Computed values

GGA-PBEsol run on SrRuHgH6 (R3m) finished: wavenumber of the lowest-lying optical phonon at the Brillouin zone centre (negative if imaginary) = 58.17 cm⁻¹, mean electronic dielectric constant ε_∞ = 6.375, static refractive index n(0) averaged over directions = 2.525, birefringence Δn (n_e − n_o) = -0.558
GGA-PBEsol run on LiAgSc2S4 (I-4) finished: computed E_g (direct) = 2.412 eV
HSEsol+SOC run on tetragonal Mg2HfZrRh4 (P4/mmm) finished: computed bandgap = 0.00 eV
SevenNet-l3i5 (machine-learned potential) run on monoclinic TiGeSi (C2/m) (remark: doubtful: it relaxed to a cell whose proportions differ from the given one's by over 8%) finished: V/N = 15.2 A^3/atom
HSEsol+SOC run on trigonal Hg2PdCu3 (P-3m1) finished: V/N = 14.6 A^3/atom
r²SCAN run on orthorhombic TaPt2 (Immm), at a pressure of 12 GPa (remark: without LO-TO splitting) finished: highest-frequency Γ mode without LO–TO splitting = 186 cm⁻¹
GFN1-xTB (tight binding) run on tetragonal Ga2AlP2As (I-4m2) finished: V/N = 22.5 A^3/atom
r²SCAN run on rhombohedral AgTaF6 (R-3m) finished: ε(0) = 14.9
LAK run on rhombohedral Zr2CSb (R-3m) finished: computed bandgap = 0.00 eV
r²SCAN run on rhombohedral CsLaSTe (R3m) (remark: without LO-TO splitting) finished: highest-frequency Γ mode without LO–TO splitting = 201 cm⁻¹
HSEsol run on trigonal Pd3TeS3Se2 (P3m1) finished: computed bandgap = 0.00 eV
GGA-PBEsol run on orthorhombic Ti2MoAlN2 (Imm2) finished: V/N = 11.8 A^3/atom
SCAN+rVV10 run on tetragonal CdCuTeF (P4/nmm) finished: average DOS within approximately ±0.2 eV of the Fermi level = 0.249 states/eV per atom
WC run on tetragonal BaZnAl3 (I4mm) finished: average DOS within approximately ±0.2 eV of the Fermi level = 0.345 states/eV per atom
PET-OMAD-S (machine-learned potential) run on cubic Ba2ZrPtO6 (Fm-3m) finished: v_L (polycrystal) = 5.994 km/s, isotropic aggregate V_S = 3.335 km/s, Debye temperature from elastic constants = 463.3 K
HSE run on orthorhombic Zr2WN3 (Immm) finished: wavenumber of the lowest-lying optical phonon at the Brillouin zone centre (negative if imaginary) = -129.3 cm⁻¹
HSE run on cubic Ba2GaNbO6 (Fm-3m), +1.5% equibiaxial strain in (111) finished: computed bandgap = 4.67 eV
HSE run on tetragonal Ti2MoCu (P4/mmm), lattice parameters set to Ti2MoAl values finished: computed bandgap = 0.00 eV
r²SCAN run on cubic Ca2AuAs (Fm-3m) finished: wavenumber of the lowest-lying optical phonon at the Brillouin zone centre (negative if imaginary) = 65.88 cm⁻¹
r²SCAN run on tetragonal ScNbGa (P4/nmm) finished: crystal density = 5.935 g/cm3, average nearest-neighbour interatomic distance = 2.806 Å, lattice parameter a = 3.918 Å, c lattice constant = 7.568 Å, mean Ga-site bond distance (CN = 9) = 2.836 Å
PBEsol+D3 run on orthorhombic In3Ga2AlAs6 (C222) (remark: doubtful: it includes the strain energy of another functional's geometry) finished: heat of formation = -0.26 eV/atom
HSE run on Ge2Si (Imma) finished: V/N = 21.9 A^3/atom
r²SCAN run on monoclinic Ca2O2Cl3 (C2/m) finished: V/N = 21.8 A^3/atom
r²SCAN run on hexagonal MgSn2 (P-62m) finished: crystal density = 5.793 g/cm3, average nearest-neighbour interatomic distance = 3.218 Å, lattice parameter a = 5.775 Å, c lattice constant = 5.194 Å, mean Sn-site bond distance (CN = 12) = 3.293 Å